Simulation summary

Task: estimate the rev-vdW-DF2 result for Pt8Ti [I4/mmm, No. 139] (remark: doubtful: it includes the strain energy of another functional's geometry).
Answer: heat of formation -0.46 eV atom⁻¹